Simulation summary

When WNb2O8 (#8) is calculated with r2SCAN, the volume is 14.0 Å³ per atom.